monoclinic Bi3Sb5 [Cm] (ordered, space group Cm, 58% unlike pairs) was studied in PBE+D3(BJ), where its ΔE relative to the R3m configuration equals 7.850 meV/atom.
Within DFT-LDA, Ru2FeTa [Fm-3m] is found to have a total magnetic moment per atom of 1.10 μB per atom.
Within PET-MAD-S 1.6 (machine-learned potential), TiPtSe4 [P2/m] (remark: doubtful: it includes the strain energy of another functional's geometry) is found to have a formation energy from the elements of -0.78 eV per atom.
Within GGA-PBE, rhombohedral Li2NbTaO6 [R-3] is found to have a ΘD (elastic) of 609.6 K.
tetragonal SrZrO2Te [P4/mmm] was studied in r2SCAN+D3(BJ), where its second-order elastic constant C13 equals 19.33 GPa, its second-order elastic constant C33 equals 139.6 GPa, its second-order elastic constant C44 equals 21.45 GPa and its Poisson's ratio (Hill) equals 0.271.
Ti3W3C5 [Cm] (+1.6% biaxial strain in the (001) plane) was studied in PET-OMat-S (machine-learned potential), where its atomic volume equals 11.4 Å^3/atom.
Within GGA-PBE, monoclinic Bi4PO4Cl [C2/m] is found to have a formation energy from the elements of -0.90 eV per atom.
Within MACE-MPA-0 (machine-learned potential), orthorhombic RhIr3O8 [Cmmm] (+2.25% shear deformation between [001] and [010]) is found to have an elastic strain energy of 1.658 meV/atom and a shear stress component of 2.134 GPa.
Within GGA-PBE, rhombohedral HfTi2Nb2N5 [R3m] (+2% uniaxial deformation along [0001]) is found to have an a of 3.072 Å, a unit-cell parameter c of 38.88 Å, a D_calc of 8.309 g/cc, an average nearest-neighbor distance ⟨dNN⟩ of 2.187 Å, a minimum distance from Nb to its nearest neighbors of 2.214 Å and a maximum first-shell Nb–neighbour separation r_max of 2.235 Å.
Within GGA-PBE, baddeleyite TiO2 (remark: doubtful: it includes the strain energy of another functional's geometry) is found to have a formation energy from the elements of -3.08 eV per atom. Experiment gives TiO2 (phase not stated) a formation enthalpy of -939.7 kJ/mol (298.15 K).
A free-standing 2D crystal of SnGe3Se4 (both in-plane lattice constants changed by -0.8%) was studied in rSCAN (remark: doubtful: it relaxed to a cell whose proportions differ from the given one's by over 8%), where its calculated bandgap equals 1.44 eV.
trigonal ZnB2I8 [P-3m1] was studied in SevenNet-l3i5+D3(BJ) (machine-learned potential), where its lowest zone-center optical phonon frequency (negative if imaginary) equals -42.84 1/cm.